Experiment gives unstrained MnB (Pnma) a saturation moment per atom of 0.96 μB (extrapolated to 0 K). We ran optPBE-vdW on β-manganese monoboride (+1.5% uniaxial strain along [010]) and found that its magnetic moment per atom is 0.87 μB/atom. We ran DFT-HSE06 on LaFe2Ga [P63/mmc] (spins alternating (11-20) planes) and found that its magnetic moment per atom is 0.00 μB/atom. When CuS2C2O6F6 [P-1] is calculated with LDA+U, the magnetic moment per atom is 0.06 μB/atom. When TiNiSi-type MnCoSi (+1% biaxial strain in the (001) plane) is calculated with MS1, the magnetic moment per atom is 1.27 μB/atom. We ran DFT-PBEsol on BaYb2NiO5 [Immm] (+0.75% uniaxial strain along [001]) (remark: 4f moments left out) and found that its magnetic moment per atom is 0.12 μB/atom. When Ti3Cu4 [I4/mmm] (+2.4% biaxial strain in the (001) plane) is calculated with DFT-r2SCAN, the magnetic moment per atom is 0.06 μB/atom. When NbMnFeGa [P-43m] (on the lattice of VMnFeGa) is calculated with DFT-HSE06 (remark: doubtful: the cells may be in different spin or electronic states, so their differences needn't come from the stated change), the magnetic moment per atom is 0.46 μB/atom. When LaMnNP [P4/nmm] (spins ferromagnetic) is calculated with DFT (LDA), the magnetic moment per atom is 0.30 μB/atom. We ran PBEsol+SOC on KNdO2 [R-3m] (+1.5% biaxial strain in the (10-10) plane, other dimensions held) and found that its magnetic moment per atom is 0.74 μB/atom. When Ni5Cu3 [Cmmm] is calculated with DFT (LDA), the magnetic moment per atom is 0.19 μB/atom. When Ti2Co [I4/mmm] (+2.4% uniaxial strain along [110]) is calculated with DFT (LDA), the magnetic moment per atom is 0.00 μB/atom. When HfTa2TiO8 [P2/m] (at 7.5 GPa) is calculated with DFT-PBEsol, the magnetic moment per atom is 0.11 μB/atom.